{"formula": "a shorted capacitor of polar (Pca21) ZrO2 (001) between Ti-ended TiN(111) electrodes", "case": "8 cation planes thick, rock-salt TiN strained to fit the film, abrupt single-domain model, polarization counted from cubic fluorite, with 1 O added for each outermost cation at its top interface, polarized away from the top interface", "xc": "PBEsol on r²SCAN+rVV10 geometries", "remark": "not checked against measurements; a band edge is near the Fermi level in r2SCAN+rVV10, so carriers may spill into the film in the reference capacitor; electrons in the film probably pin an interface's barrier in the reference capacitor", "shift of the top interface's electron barrier from the stoichiometric interface's [eV]": 0.42}
{"formula": "RuSi", "sg": "Pm-3m", "case": "Pt migration by the vacancy mechanism, on Ru's site, paired with a vacancy of Ru", "xc": "DFT (r2SCAN)", "Bader charge of Pt (in the lowest state) [e]": -1.34, "magnetic moment of Pt (in the lowest state) [μB]": 0, "relaxation volume (in the lowest state) [Å³]": -1.7, "shortest Pt-Si distance (in the lowest state) [Å]": 2.55, "shortest Pt-Ru distance (in the lowest state) [Å]": 2.89}
{"formula": "alpha-Al2O3", "sg": "R-3c, #167", "case": "calcium-hafnium pair (CaAl–HfAl), charge -2, atom: Hf with 6 O at 2.03 to 2.20 Å and 1 Al at 2.57 Å, part of the defect", "xc": "DFT (r2SCAN)", "Bader charge of Hf (ground state) [e]": 1.72}
{"formula": "zinc blende BP", "case": "antimony on the boron site (SbB), +1 charge state with 1 unpaired e⁻", "xc": "HSE06 (partly with r²SCAN force constants) + T-matrix", "remark": "not checked against measurements; leaves out scattering by the defect's spin or reorientation; from a small supercell, whose images affect the defect strongly", "lowest resonant phonon-scattering frequency (sharp or broad, from the scattering phase shifts) [THz]": 2.9}